Calculated properties

[r2SCAN] cubic Ba4 Ga3 O12 Tc1 in Im-3m: V/N = 12.8 Å3/atom